Calculated properties

Task: estimate the r²SCAN result for Ni3CaB2 (P6/mmm).
Answer: net moment 0.00 μB per atom

Q: What does HSE06 give for B2Te3O12 (R-3m)?
A: The energy of formation is -1.18 eV per atom.

Task: estimate the HSE06 result for Zn2I3F (Cmc2_1).
Answer: energy of formation -1.14 eV per atom

Q: What does r²SCAN+U+rVV10 give for CuSiO3 (P6_3/m) (remark: the magnetic order is undecided)?
A: The net moment is 0.00 μB per atom.